[DFT-PBEsol] Heusler ZrNi2In (remark: without LO-TO splitting): ω_max(Γ) = 202 cm⁻¹
[DFT-PBEsol] tetragonal lithium indium oxide, (001) in-plane biaxial strain of +2% (remark: without LO-TO splitting): ω_max(Γ) = 499 cm⁻¹
[DFT-PBE] B2 RhIn (remark: without LO-TO splitting): ω_max(Γ) = 165 cm⁻¹
[DFT (r2SCAN)] tetragonal ZrNbCN (I41md) (remark: without LO-TO splitting): ω_max(Γ) = 628 cm⁻¹